iron diboride (space group Pmma, No. 51) by r2SCAN meta-GGA -> magnetization M 0.00 μ_B/atom
Ag2CdGeS4 (space group Pna21) by r²SCAN+rVV10 -> magnetization M 0.00 μ_B/atom
Sc4Hf4C6Bi (space group P2/m, No. 10) by r2SCAN meta-GGA -> magnetization M 0.00 μ_B/atom
LuBiO4 (space group P4/nbm, No. 125) by HSE06+D3 -> magnetization M 0.00 μ_B/atom
MgHfAs2 (space group Pnnm, No. 58) by r2SCAN meta-GGA -> magnetization M 0.00 μ_B/atom
Ni2Pd4Pt3 (space group Cmmm, No. 65) by r2SCAN meta-GGA -> magnetization M 0.50 μ_B/atom
Ti6RhGa (space group Pm-3, No. 200) by r2SCAN meta-GGA -> magnetization M 0.45 μ_B/atom
K2Ba3Hf2O5ClF5 (space group P4/nmm, No. 129) by r²SCAN+rVV10 -> magnetization M 0.00 μ_B/atom
NpZr2C2N (space group P4/nmm) by DFT (PBEsol) (remark: the magnetic order is undecided) -> magnetization M 0.00 μ_B/atom
Cu2Zn3Br8 (space group P-4, No. 81) by r²SCAN+rVV10 -> magnetization M 0.00 μ_B/atom
Li2Ga2W3TeO16 (space group P2) by r2SCAN meta-GGA -> magnetization M 0.00 μ_B/atom
MoFe6As4 (space group I4mm, No. 107) by r2SCAN meta-GGA -> magnetization M 0.00 μ_B/atom